We ran RPBE//rev-vdW-DF2 on BHCl(ads) → BCl(ads) + H(ads) on the Rh(100) surface (remark: the saddle is mainly another motion than the bond's breaking) and found that its Ea from the adsorbed reactant is 0.15 eV.

When the dissociation of SiBrI3* into SiI3* and Br* on Si-terminated hexagonal MoSi2(10-11) is calculated with r²SCAN+rVV10//rev-vdW-DF2 (remark: the same calculation in rev-vdW-DF2 missed its lab check), the Ea from the adsorbed reactant is 0.77 eV and the energy of the activated complex relative to the reactant in the gas phase is 0.04 eV.

When the reaction Ru(hfac)2(CO)2* → Ru(hfac)2(CO)* + CO* on Ru(0001) precovered with 15.7 Zn per nm² (1.59 nm² cell, hfac: hexafluoroacetylacetonate) is calculated with RPBE//rev-vdW-DF2 (remark: the reactant is unbound in this method, so this means little), the Ea from the adsorbed reactant is 2.85 eV.

When the surface reaction HCOOH* → COOH* + H* over Ir(111) at a Me-amd coverage of 2.5 per nm² (1.61 nm² cell, Me-amd: N,N'-dimethylacetamidinate) is calculated with r²SCAN+rVV10//rev-vdW-DF2 (remark: the same calculation in rev-vdW-DF2 missed its lab check on clean surfaces' barriers), the Ea from the adsorbed reactant is 0.60 eV and the Ea of the reverse step, with the products adsorbed apart as the reference is 1.34 eV.

We ran optB88-vdW//rev-vdW-DF2 on the reaction Hf(N(CH3)2)2Cp(NH)* → Hf(N(CH3)2)2(Cp)* + NH* on Hf/N-terminated HfN(100) (remark: the same calculation in rev-vdW-DF2 missed its lab check; the barrier may be far too high, as the path may not begin at the reactant's lowest pose; only an estimate, as no saddle converged) and found that its Ea from the adsorbed reactant is 1.76 eV.

When the reaction N2H4* → 2 NH2* on Mo(110) precovered with 4.5 N(CH3)2 per nm² (1.12 nm² cell) is calculated with RPBE//rev-vdW-DF2 (remark: the layer rearranges into a higher form than its reference, and a lower one may exist; the barrier may be too high, as the path starts above the reactants' lowest state; the reactant is unbound in this method, so this means little), the Ea from the adsorbed reactant is 1.26 eV.

When the reaction ZrCpCl* → Zr(Cp)* + Cl* on Al-terminated D023-ZrAl3(110) is calculated with RPBE//rev-vdW-DF2, the Ea from the adsorbed reactant is 0.46 eV.

We ran optB88-vdW//rev-vdW-DF2 on the reaction Hhfac* → hfac* + H* on Al/Cu-terminated η2-CuAl(001) (axes b < c < a) (Hhfac: hexafluoroacetylacetone (enol), hfac: hexafluoroacetylacetonate) (remark: the same calculation in rev-vdW-DF2 missed its lab check; the surface itself rearranges) and found that its Ea from the adsorbed reactant is 0.64 eV and its energy of the activated complex relative to the reactant in the gas phase is -2.57 eV.